[r2SCAN+rVV10] isolated slab of 16 cation layers cleaved from bulk rutile GeO₂ (P42/mnm) along the (001) plane, clean surface (remark: not checked against measurements): surface stress f along the 4.40 Å cell axis (f > 0 for tension) = 4.42 N/m, transverse surface stress (90° to the 4.40 Å cell axis, tensile > 0) = 4.44 N/m, absolute value of the shear surface stress τxy with x parallel to the 4.40 Å lattice vector = 0.00 N/m